Computed values

Compound  Symmetry  Case  Functional  Remark  Total energy minus that of the P4/nmm configuration in which 17% of pairs are unlike [meV/atom]
Co-Ir compound CoIr  P4/nmm, tetragonal  P4/nmm ordering, 50% unlike pairs  PBE  doubtful  0.269